First-principles data

formula  method  C-H distance in the transition state (breaking bond) [Å]  H-O distance in the transition state (forming bond) [Å]  magnitude of the transition state's imaginary frequency (rigid slab) [cm-1]  net Bader charge on the adsorbate in the transition state [e]  zero-point correction to the forward barrier [eV]
the reaction cyclo[C(CH(CH2)2)CHCC(CH3)(O)CHCH]* + O* → cyclo[C(CH(CH2)2)CCHC(CH3)(O)CCH]* + OH* on Ru(10-15)  rev-vdW-DF2  1.48  1.22  1522  -2.21  -0.14